compound & case & theory & remark & equilibrium trap charge state with E_F at E_v of a-In2O3 [e] & stable defect charge for the Fermi level at the bottom of the conduction band of amorphous In2O3 [e] \\
\hline
interstitial oxygen near the interface between amorphous HfO2 and the underlying amorphous In2O3 & 5.0 Å into the amorphous In2O3 from interface 2, bonded to 2 In + 1 O at charge +2, bonded to 3 In at charge -2 & DFT-r2SCAN & one site in one model; shallow levels aren't counted; includes a wider rearrangement of the stack; the defect moves or rebonds away from this site; its depth differs with its charge & 2 & 0.00 \\